DFT results

- BaTi₂O₅ [Pmmn, No. 59]: GGA-PBEsol ΔE_f -3.17 eV atom⁻¹
- LiBeZrAu [F-43m]: GGA-PBEsol (remark: doubtful) static dielectric constant 24.5
- Zn₆S₂Te₃Se [Cm, No. 8]: B3LYP calculated minimum vertical band gap 1.725 eV
- Ge4C [R3m], +2% biaxial strain in the (0001) plane: r²SCAN+SOC volume 19.0 Å³/atom
- Ti2AlSn [I-4m2]: HSE06 hybrid DFT Debye temperature Θ_D from the average sound velocity 465.8 K
- ScCuSe2 [P-421m], on the lattice of ScCuS2: GW (G0W0 from r²SCAN) calculated minimum vertical band gap 1.579 eV
- TiZnGa₂ [P4/mmm, No. 123]: r2SCAN meta-GGA volume 14.8 Å³/atom
- Ti2WAl3 [P-3m1]: r2SCAN meta-GGA phonon-limited in-plane resistivity ρ_ab at 300 K 45.91 μΩ cm, phonon contribution to the c-axis resistivity at 300 K 13.27 μΩ cm, EPC constant λ 0.244, 300 K electron mean free path 9.785 nm